First-principles data

1. Al<sub>4</sub>RuCo<sub>4</sub>Ni in P4/mmm: PET-OMat-S (machine-learned potential) frequency of the lowest Γ-point optical mode (negative values denote imaginary frequencies) 90.24 cm⁻¹
2. monoclinic NaTaI6 in C2/m, +2% biaxial strain in the (010) plane: PET-MAD-S 1.6+D3(BJ) (machine-learned potential) volume 39 Å3/atom
3. Ni7Mg in Fm-3m: DFT (r2SCAN) (remark: doubtful) volume 11 Å3/atom
4. CaMnCl6 in R-3: DFT-LDA bulk modulus B<sub>0</sub> 42 GPa
5. ordered ScAl<sub>0.5</sub>In<sub>0.5</sub>S<sub>3</sub> in Cm: rev-vdW-DF2 (remark: doubtful: the cells may differ in a second way, such as a distortion that only some of them made, so their differences needn't come from the stated change) lattice parameter a 18.02 Å, conventional-cell β 97.23 deg
6. Mn3Si in Fm-3m, +1% uniaxial strain along [111], other dimensions held: v2-sregTM net magnetization 0.7 Bohr magnetons per atom
7. CV<sub>2</sub> in P-3m1, +2% biaxial strain in the (11-20) plane: DFT-LDA calculated energy band gap 0.0 eV [experiment: unstrained VC0.5 (alloy, orthorhombic, Pbcn): band gap = 0 eV (a metal, no gap)]
8. PbGe2Br6 in C2/m: mTASK CBM effective mass 0.59 m_e
9. CHBr<sub>3</sub> in P6<sub>3</sub>, at 8 GPa: B3PW91 calculated energy band gap 4.8 eV
10. TiPtSe<sub>4</sub> in P2/m: r2SCAN+D3(BJ) ⟨d<sub>NN</sub>⟩ (Se site, 3-fold coordination) 2.543 Å
11. CO2 in R-3c: r2SCAN+rVV10 formation energy -1.4 eV/atom
12. MnNi<sub>6</sub>Sn in P4/mmm: DFT (r2SCAN) volume 12 Å3/atom
13. Rh<sub>2</sub>Cu<sub>7</sub> in P-31m: mBEEF calculated energy band gap 0.0 eV
14. Mg<sub>2</sub>Sc<sub>6</sub>O in Fm-3m, at 1.5 GPa: WC DOS near E<sub>F</sub> (about ±0.2 eV) 1.083 states/eV per atom
15. UCo<sub>6</sub>Ge<sub>6</sub> in P6/mmm, +2.4% uniaxial strain along [11-20], other dimensions held: DFT (PBEsol) average distance from each atom to its closest neighbor 2.448 Å, shortest Co nearest-neighbour distance 2.424 Å, maximum first-shell Co–neighbour separation r<sub>max</sub> 2.678 Å
16. AgNbWO<sub>6</sub> in P-42<sub>1</sub>m: DFT (r2SCAN) volume 13 Å3/atom